r2SCAN+U run on Zr15VO32 (space group P1, triclinic), (1-22) facet finished: E_ad of CO on a metal(loid) cation = -0.46 eV
r2SCAN+U with 5 eV on Ni run on Na2Ni3O5 (space group P-1), (10-3) surface, on: cation, u: Ni 5 finished: E_ad of CO on a metal(loid) cation = -0.37 eV, E_ad of H2O on a metal(loid) cation = -0.70 eV, CO adsorption energy minus H2O adsorption energy on a metal/metalloid cation = 0.33 eV
r2SCAN+U run on PdTi2O6 (space group P42/mnm), (100) surface, on: cation finished: E_ad of CO on a metal(loid) cation = -1.52 eV, E_ad of H2O on a metal(loid) cation = -2.04 eV, CO adsorption energy minus H2O adsorption energy on a metal/metalloid cation = 0.52 eV
r2SCAN+U run on ScVO3 (space group Ibca, orthorhombic), (111) facet, on: cation finished: E_ad of CO on a metal(loid) cation = -0.69 eV
r2SCAN+U run on vanadium monoxide (VO) (space group Pmmn, orthorhombic), (010) facet, on: cation finished: E_ad of CO on a metal(loid) cation = -1.25 eV, E_ad of H2O on a metal(loid) cation = -0.71 eV, CO adsorption energy minus H2O adsorption energy on a metal/metalloid cation = -0.54 eV